Computed values

According to r²SCAN, an As vacancy with added N near the interface of Al2O3 on GaAs(001) terminated by arsenic (0.7 Å into the GaAs from interface 1, the upper As-terminated (001) face of GaAs against Al2O3) (remark: one site in one model; the defect moves or rebonds away from this site; includes a wider rearrangement of the stack; not checked against measurements) has a nitrogen binding energy (positive when bound, relative to the free atom) for a charge-conserving reaction at q = +1 of 6.76 eV, a nitrogen binding energy (positive when bound, relative to the free atom) for a charge-conserving reaction at q = 0 of 6.79 eV and a binding energy (BE) relative to gas-phase atomic N (EF − E_VBM = 0 in GaAs, positive means bound) of 6.79 eV.
According to HISS, oxygen vacancy with incorporated nitrogen near the interface between amorphous HfO2 and the amorphous In2O3 beneath it (2.0 Å into the amorphous HfO2 from interface 1) (remark: one site in one model; a lower state of another sort isn't counted; a lower structure may be missing; includes a wider rearrangement of the stack; not checked against measurements) has a nitrogen binding energy (positive when bound, relative to the free atom) for a charge-conserving reaction at q = +2 of 2.67 eV.